DFT results

1. Cr6C (C2/m): r2SCAN E$_f$ 0.2 eV atom⁻¹
2. InAlSe2 (I-42d): r2SCAN+rVV10 mass per unit volume 4.60 g cm⁻³, crystal binding energy relative to isolated atoms 3.65 eV atom⁻¹
3. Sc$_2$TiO$_5$ (C2/m, monoclinic): r2SCAN+U mass per unit volume 3.68 g cm⁻³
4. RuPd$_3$P$_5$ (Pc, monoclinic): r2SCAN+rVV10 E$_f$ -0.5 eV atom⁻¹
5. Sr2RuO5 (Pnma): r2SCAN (remark: not an altermagnet) current spin polarization along the optimal direction 0.00 %, maximal altermagnetic spin-splitting energy 0.00 eV, mean altermagnetic spin-splitting energy ⟨ΔE⟩ 0.000 eV
6. Fe$_2$ScSbS$_5$ (P2$_1$/c, monoclinic): r2SCAN+rVV10 E$_f$ -0.9 eV atom⁻¹
7. Li$_4$Nb$_4$WMo$_4$B$_{27}$ (P31m, trigonal): r2SCAN atomic volume 9 Å^3/atom
8. Hf2TiO5 (Pca21): r2SCAN+U net magnetic moment μ 0.0 Bohr magnetons per atom